Compound & Symmetry & System & measured & Theory & Remark & Result \\
\hline
La$_{2}$Rh$_{4}$AuAs$_{3}$ & P$\bar{4}$m2 & V$_\text{As}^{0}$ (4-fold site), 30-atom supercell, referenced to the pure elements & - & r²SCAN+SOC & doubtful: it includes the strain energy of another functional's geometry & formation enthalpy 1.9 eV \\
MgYIr$_{4}$ & F$\bar{4}$3m & - & - & SevenNet-l3i5 (machine-learned potential) & - & arithmetic mean of the Voigt and Reuss shear moduli 48.10 GPa; Young's modulus E in the Hill approximation 133.4 GPa; elastic constant C$_{11}$ 235.6 GPa; elastic constant C$_{12}$ 176.4 GPa; elastic constant C$_{44}$ 66.62 GPa; Voigt-Reuss-Hill Poisson ratio ν$_{VRH}$ 0.387 \\
InAlCl$_{6}$ & C2 & sheet, 2-layer-thick film & - & r²SCAN+D3(BJ) & - & IP 8.3 eV \\
SrMnZrN3 & - & (110) film, about 9 Å thick (on the ordered crystal's own axes) & - & PBEsol & - & largest local magnetic moment (spin contribution) 1.483 μB \\
CsNa$_{2}$SbSe$_{4}$ & I$\bar{4}$2m & Sb$_\text{Na}^{0}$, supercell size: 32 atoms & - & B3PW91 & doubtful & computed largest E$_{g}$ near the Fermi energy 1.305 eV \\
LaIrPdGa$_{2}$ & P4/nmm & (100)-oriented surface, 6.4-Å-thick slab & - & HSE06 & - & computed E$_{g}$ 0.0 eV \\
TiSn$_{2}$S$_{2}$Se$_{4}$ & P$\bar{3}$m1 & I$_\text{Se}$ (next to 3 Ti), 1 of 16 replaced & - & TASK & - & largest local magnetic moment (spin contribution) 0.370 μB \\
trigonal Pb3SSeTe & P3m1, No. 156 & - & - & r2SCAN & - & unit-cell edge length a 4.405 Å; c lattice constant 21.55 Å \\
InGeI3 & Cmcm & - & - & r2SCAN & - & hole effective mass (harmonic mean over directions) 0.752 mₑ \\
Sr3CoPtO6 & R-3c & - & - & SOGGA & - & largest local magnetic moment (spin contribution) 2.498 μB \\
Heusler TiCu$_{2}$Al & - & Ge$_\text{Al}$, 1 of 8 replaced & - & HSE06 & - & near-Fermi-level density of states (DOS, window half-width ≈ 0.4 eV) 0.344 states/eV per atom \\
CoNiGe & P$\bar{6}$2m & (10$\bar{1}$0)-oriented surface, 17.1-Å-thick slab & - & PBEsol & doubtful & E$_{vac}$ − E$_{F}$ 5.0 eV \\
NbMo$_{2}$Al$_{8}$ & C2/m & (100)-oriented surface, 13.6-Å-thick slab & - & MVS & - & near-Fermi-level density of states (DOS, window half-width ≈ 0.2 eV) 0.294 states/eV per atom \\
2H-YCuO$_{2}$ & - & - & YCuO2 (phase not stated): optical gap 3.5 eV & HSE03 & - & computed largest E$_{g}$ near the Fermi energy 3.736 eV; computed E$_{LUMO}$ − E$_{HOMO}$ 3.736 eV \\
LiNb$_{3}$O$_{8}$ & Cmcm & Pb$_\text{Li}$, 1 of 4 replaced & - & r2SCAN & - & substitutional energy 2.4 eV \\
Hf$_{4}$InGaN$_{2}$ & P$\bar{6}$m2 & - & - & PBEsol & - & formation energy from the elements -1.2 eV per atom \\
Ti$_{5}$Mo$_{3}$ & P4/mmm & (110)-oriented surface, 9.0-Å-thick slab & - & r2SCAN & - & E$_{vac}$ − E$_{F}$ 4.6 eV \\
In$_{5}$Al$_{3}$P$_{7}$As & R3m & Sb$_\text{P}$ (site 6 of 7), 1 of 28 replaced & - & HSE06 & - & substitutional energy 0.9 eV \\
Pt$_{6}$Cu$_{5}$Sb & Immm & (001)-oriented surface, 5.9-Å-thick slab & - & r2SCAN & - & near-Fermi-level density of states (DOS, window half-width ≈ 0.2 eV) 0.619 states/eV per atom \\
NiGeO3 & R-3 & (0001) surface, 4.5 Å film & - & HSE06 & - & computed E$_{g}$ 4.5 eV \\
Zr$_{4}$CuC$_{2}$N & R$\bar{3}$m & Cu$_\text{N}^{0}$, supercell size: 32 atoms & - & r2SCAN & - & near-Fermi-level density of states (DOS, window half-width ≈ 0.4 eV) 0.407 states/eV per atom \\
Ti$_{3}$NbC$_{2}$N$_{2}$ & R3m & P$_\text{C}$ (next to 6 Ti), 1 of 8 replaced & - & BEEF-vdW & doubtful: it includes the strain energy of another functional's geometry & substitutional energy 1.3 eV \\
Ir$_{5}$Co$_{4}$ & I4/mmm & N$_\text{i}^{0}$, supercell size: 27 atoms & - & HSE06 & not the ground state & total spin magnetic moment of the cell 28.56 μB; largest local magnetic moment (spin contribution) 2.180 μB \\
PbZrO3 & P21/c & (010) surface, 11.1 Å film & - & HSE06 & - & computed lowest direct band-gap energy E$_{dir}$ 3.919 eV \\
Mg2SiO4 & Cmc21 & Sn substituting for Si, 1 in 6 & - & HSE06 & - & unit-cell edge length a 2.808 Å; b-axis lattice constant 9.501 Å; c lattice constant 9.464 Å; mean dopant-site bond length (CN = 6) 2.035 Å; volumetric strain based on volume per atom 4.328 % \\
MgHfZrAg & P4mm & (110)-oriented surface, 4.5-Å-thick slab & - & r2SCAN & - & computed E$_{g}$ 0.0 eV \\
Pb2SeTe & Pmmn & - & - & r2SCAN & - & formation energy from the elements -0.6 eV per atom \\
Ag$_{2}$CdGeS$_{4}$ & Pna2$_{1}$ & Au$_\text{Cd}$, 1 of 4 replaced & - & PBEsol & - & substitutional energy 1.8 eV \\
MnFe$_{7}$ & I4/mmm & (100)-oriented surface, 7.9-Å-thick slab & - & PBEsol & - & near-Fermi-level density of states (DOS, window half-width ≈ 0.2 eV) 1.170 states/eV per atom; spin polarisation near the Fermi level 19.33 %; largest local magnetic moment (spin contribution) 2.466 μB \\
In$_{2}$GaP$_{2}$Sb & I$\bar{4}$m2 & - & - & PET-MAD-S 1.6+D3(BJ) (machine-learned potential) & - & softest optical mode frequency at q = 0 (negative if unstable) 43.60 cm^-1 \\
Heusler NbNi$_{2}$Sn & - & (110)-oriented surface, 13.0-Å-thick slab & - & r2SCAN & - & E$_{vac}$ − E$_{F}$ 4.6 eV \\
SrInAlGe$_{2}$ & P3m1 & Sn$_\text{Al}$, 1 of 9 replaced & - & r2SCAN & - & near-Fermi-level density of states (DOS, window half-width ≈ 0.4 eV) 0.126 states/eV per atom \\